First-principles data

Q: What does DFT-r2SCAN give for zinc selenide (P6_3mc, no. 186) (P63mc starting geometry (form 1))?
A: The unit-cell parameter a is 4.005 Å, the cell length c is 32.74 Å, the mass density is 5.272 g/cm^3, the mean NN distance is 2.453 Å and the minimum nearest-neighbour distance for Zn is 2.452 Å.
As measured, ZnSe (cubic, F-43m) has a density of 5.264 g/cm³ (single crystal, 300 K).

Task: estimate the DFT-r2SCAN result for intermetallic Cr7Al (I4/mmm, no. 139) (remark: doubtful: the cells may be in different spin or electronic states, so their differences needn't come from the stated change).
Answer: formation energy 0.22 eV/atom

Task: estimate the mBEEF result for Cd2PbSTe2 (Imm2, no. 44) (remark: doubtful: it includes the strain energy of another functional's geometry).
Answer: formation energy -0.48 eV/atom

Task: estimate the DFT-HSE06 result for Rb2TiBr4I2 (C2/m).
Answer: calculated band gap E_g 2.34 eV

Task: estimate the DFT-r2SCAN result for Al6PSb5 (Pmmm, no. 47) (P = 3 GPa).
Answer: unit-cell parameter a 3.167 Å, b-axis length 7.088 Å, cell length c 10.71 Å, mass density 5.537 g/cm^3, mean NN distance 2.836 Å and shortest center-to-vertex distance in the P coordination polyhedron 2.589 Å

Q: What does HSE12 give for PbBi2O6 (lead bismuth oxide) (P-31m, no. 162)?
A: The calculated minimum direct band gap is 2.050 eV.

Task: estimate the r2SCAN+rVV10 result for TlI-type tin monosulfide (uniaxial [010] strain of -1.6%).
Answer: median photon energy hν for optical transitions 2.789 eV, E_strain 1.164 meV per atom and tension-positive uniaxial stress -0.946 GPa

Task: estimate the DFT-PBEsol result for HgS3Se2Zn4 (Imm2, no. 44).
Answer: V/N 21.6 Å³/atom

Q: What does DFT-PBEsol give for Ca2Ir3As4 (calcium iridium arsenide) (P4mm, no. 99) (uniaxial [001] strain of +1.5%) (remark: doubtful)?
A: The electronic DOS in a window of about ±0.2 eV centered on the Fermi energy is 0.413 states/eV per atom.

Q: What does r2SCAN+D3(BJ) give for N2O2Pt (R-3m, no. 166) (uniaxial [1-100] strain of -2.4%)?
A: The calculated minimum direct band gap is 2.451 eV.

Q: What does DFT-PBEsol give for intermetallic La4Rh4AlIn (C2/m, no. 12)?
A: The V/N is 22.2 Å³/atom.

Q: What does DFT-r2SCAN give for Ca3Cu3Ga6Sn2Si (C2) (at 6 GPa)?
A: The electronic DOS in a window of about ±0.4 eV centered on the Fermi energy is 0.208 states/eV per atom.